Task: estimate the HISS result for a Si dangling bond (backed by three Si) with added OH near the interface of Al2O3 on Si(001) (0.9 Å into the Si from interface 1, the upper (001) face of Si against Al2O3) (remark: one site in one model; the site was built around H, so may be tight; a lower structure may be missing; the passivant also bonds to other atoms; not checked against measurements).
Answer: OH binding energy (positive = bound) vs. the free radical, charge state 0 before and after 4.64 eV, binding energy (positive if bound) relative to a free OH radical (Fermi level at the VBM of Si) 4.47 eV, binding energy (positive if bound) relative to a free OH radical (Fermi level at mid-gap of Si) 4.64 eV and binding energy (positive if bound) relative to a free OH radical (Fermi level at the CBM of Si) 4.10 eV

Q: What does HISS give for a Si dangling bond (backed by three Si, a centre of the Pb family) with added OH near the interface of Si4O5N2/Si(001) interface (0.9 Å into the Si from interface 1) (remark: one site in one model; the site was built around H, so may be tight; a lower structure may be missing; not checked against measurements)?
A: The OH binding energy (positive = bound) vs. the free radical, charge state 0 before and after is 3.84 eV, the binding energy (positive if bound) relative to a free OH radical (Fermi level at the VBM of Si) is 3.84 eV, the binding energy (positive if bound) relative to a free OH radical (Fermi level at mid-gap of Si) is 3.84 eV and the binding energy (positive if bound) relative to a free OH radical (Fermi level at the CBM of Si) is 3.84 eV.

Task: estimate the DFT (r2SCAN) result for a Si dangling bond (backed by two O and one Ge) with added OH near the interface of SiO2 on Ge(001) (1.1 Å into the amorphous SiO2 from interface 2) (remark: one site in one model; a nearby site is lower; a lower state of another sort isn't counted; the site was built around H, so may be tight; a lower structure may be missing; not checked against measurements).
Answer: OH binding energy (positive = bound) vs. the free radical, charge state 0 before and after 5.59 eV

Task: estimate the DFT (r2SCAN) result for a Si dangling bond (backed by two Ge and one O) with added OH near the interface of HfO2/SiO2 on Si0.75Ge0.25(001) strained to Si (0.4 Å into the Si0.75Ge0.25 from interface 4, the lower (001) face of Si0.75Ge0.25 against SiO2) (remark: one site in one model; the site was built around H, so may be tight; a lower structure may be missing; not checked against measurements).
Answer: OH binding energy (positive = bound) vs. the free radical, charge state 0 before and after 5.29 eV, binding energy (positive if bound) relative to a free OH radical (Fermi level at the VBM of Si0.75Ge0.25) 5.29 eV, binding energy (positive if bound) relative to a free OH radical (Fermi level at mid-gap of Si0.75Ge0.25) 5.29 eV and binding energy (positive if bound) relative to a free OH radical (Fermi level at the CBM of Si0.75Ge0.25) 5.20 eV

Task: estimate the hybrid DFT (HSE06) result for a Si dangling bond (backed by two O and one Si) with added OH near the interface of SiO2 on Si(110) (1.4 Å into the amorphous SiO2 from interface 1) (remark: one site in one model; the site was built around H, so may be tight; a lower structure may be missing; not checked against measurements).
Answer: OH binding energy (positive = bound) vs. the free radical, charge state 0 before and after 5.39 eV, binding energy (positive if bound) relative to a free OH radical (Fermi level at the VBM of Si) 4.77 eV, binding energy (positive if bound) relative to a free OH radical (Fermi level at mid-gap of Si) 5.33 eV and binding energy (positive if bound) relative to a free OH radical (Fermi level at the CBM of Si) 5.39 eV

Q: What does HISS give for a Ge dangling bond (backed by three Ge) with added OH near the interface of Al2O3 on Ge(001) (0.5 Å into the Ge from interface 2, the lower (001) face of Ge against Al2O3) (remark: one site in one model; the site was built around H, so may be tight; a lower structure may be missing; not checked against measurements)?
A: The OH binding energy (positive = bound) vs. the free radical, charge state 0 before and after is 3.61 eV, the binding energy (positive if bound) relative to a free OH radical (Fermi level at the VBM of Ge) is 3.61 eV, the binding energy (positive if bound) relative to a free OH radical (Fermi level at mid-gap of Ge) is 3.51 eV and the binding energy (positive if bound) relative to a free OH radical (Fermi level at the CBM of Ge) is 3.05 eV.

Task: estimate the HISS result for an As dangling bond (backed by one Al, one Ga and one In) with added OH near the interface of Al2O3 on As-terminated In0.5Ga0.5As(001) (0.8 Å into the In0.5Ga0.5As from interface 2, the lower As-terminated (001) face of In0.5Ga0.5As against Al2O3) (remark: one site in one model; the defect moves or rebonds away from this site; the site was built around H, so may be tight; a lower structure may be missing; the passivant also bonds to other atoms; a nearby site is lower; a lower state of another sort isn't counted; not checked against measurements).
Answer: binding energy (positive if bound) relative to a free OH radical (Fermi level at the VBM of In0.5Ga0.5As) 2.68 eV